Computed values

Calculations on the reaction Cl* + H* → HCl(g) (recombinative desorption) at two neighbouring top atoms (Ge-Cl and Ge-H) on H/Si(111) surface, H-covered everywhere but the reaction site (slab model with a 1.15 nm² lateral cell) with r2SCAN+rVV10 (remark: the saddle may be that of another motion) yield a transition-state interatomic distance of the Cl–H bond made in the reaction of 1.29 Å, a d(Ge–H) at the TS (bond cleaved) of 4.62 Å, a d(Ge–Cl) at the TS (bond cleaved) of 2.81 Å and a lower-bound estimate of the transition structure's imaginary frequency of 175 cm⁻¹.